Computed values

* scheelite-type strontium molybdate(VI) (I4_1/a), H_O defect, 12.5% H doping: PBEsol (remark: doubtful: differences from other cells or methods may come from unequal k-meshes, smearings or other settings) largest on-site spin moment 0.418 μB
* CsSnGaF6 (P1), V_F (q = 0) defect (site 1 of 6), 27-atom host supercell: PBEsol (remark: doubtful: differences from other cells or methods may come from unequal k-meshes, smearings or other settings) largest on-site spin moment 0.101 μB